DFT results

Compound, Case, Theory, Remark, Result
oxygen interstitial near the heterointerface of an amorphous HfO2 film on amorphous SiO2, "on the a-HfO2 side, 5.3 Å from interface 1, bonds: 2 O at charge +2, 3 Hf at charge -2", HISS, one site in one model; a metastable level in HSE06; the defect moves or rebonds away from this site; not converged with the cell's size; the same calculation in HSE06 missed its lab check, transition level above valence band of amorphous HfO2 (+1/0) 1.41 eV; transition level above valence band of amorphous HfO2 (0/-1) 2.94 eV
oxygen interstitial near the heterointerface of an amorphous HfO2 film on amorphous Al2O3, "on the a-Al2O3 side, 5.1 Å from interface 2, bonds: 2 O at charge +2, 3 Al at charge -2", r²SCAN, one site in one model; one charge is only metastable; the glass itself may hold the carrier; its depth differs with its charge; the same calculation in HSE06 missed its lab check, transition level above valence band of amorphous HfO2 (+2/+1) 0.17 eV